First-principles data

SevenNet-0+D3(BJ) (machine-learned potential) gives rhombohedral InGa4P3As2 (space group R3m) (+1% [11-20] uniaxial strain) a lowest optical phonon at the zone centre (negative if imaginary) of 38.64 cm⁻¹.
r²SCAN gives LiCu2VSe4 (space group P-42m) a lowest optical phonon at the zone centre (negative if imaginary) of 73.11 cm⁻¹.
r²SCAN gives orthorhombic silver(I) dicyanamide (AgC2N3) (space group Pnma) (biaxial ε_∥ = +1%, (001) plane) a lowest optical phonon at the zone centre (negative if imaginary) of -38.25 cm⁻¹, a mean electronic relative permittivity of 3.406 and a long-wavelength refractive index (mean over directions) of 1.845.
BEEF-vdW predicts that tetragonal MgZrZn (space group P4/nmm) has a lowest optical phonon at the zone centre (negative if imaginary) of 67.61 cm⁻¹.
HSE06 gives rhombohedral HgGa4P4Se (space group R3m) (biaxial ε_∥ = -0.75%, (0001) plane) a lowest optical phonon at the zone centre (negative if imaginary) of 27.38 cm⁻¹.
PBEsol predicts that YVS4 (space group I41/amd) has a lowest optical phonon at the zone centre (negative if imaginary) of -47.17 cm⁻¹.
rVV10 gives Hf2ZrS2Se4 (space group C2/m) (-2% biaxial strain in the (001) plane) a lowest optical phonon at the zone centre (negative if imaginary) of 40.86 cm⁻¹.
MACE-MPA-0 (machine-learned potential) gives tetragonal Ca2SrSn2O7 (space group I4/mmm) a lowest optical phonon at the zone centre (negative if imaginary) of -93.39 cm⁻¹.
HSE06 gives beta-molybdenum digermanide (space group I4/mmm) (uniaxial ε_[001] = +1.6%, ε_⊥ = 0) a lowest optical phonon at the zone centre (negative if imaginary) of 187.8 cm⁻¹.
rVV10 gives triclinic NbTe2Br2 (space group P-1) (biaxial ε_∥ = +1.5%, (001) plane) a lowest optical phonon at the zone centre (negative if imaginary) of 52.63 cm⁻¹.
r²SCAN predicts that InB3P2As2 (space group Amm2) has a lowest optical phonon at the zone centre (negative if imaginary) of 59.23 cm⁻¹.
HISS predicts that Ni6In2N (space group Fm-3m) has a lowest optical phonon at the zone centre (negative if imaginary) of 98.60 cm⁻¹.
r²SCAN gives Zn3In2O6 (space group R3m) (-1.5% biaxial strain in the (0001) plane) a lowest optical phonon at the zone centre (negative if imaginary) of 52.34 cm⁻¹.
HSE06 gives orthorhombic TaNbAsBi (space group Pmm2) a lowest optical phonon at the zone centre (negative if imaginary) of 47.21 cm⁻¹.
WC predicts that rhombohedral AuAgBr6 (space group R-3) (remark: doubtful: it relaxed to a cell whose proportions differ from the given one's by over 8%) has a lowest optical phonon at the zone centre (negative if imaginary) of 15.18 cm⁻¹.
PBEsol gives monoclinic CsRbSn2O3 (space group C2) (in the unit cell of CsKSn2O3) a lowest optical phonon at the zone centre (negative if imaginary) of 63.69 cm⁻¹.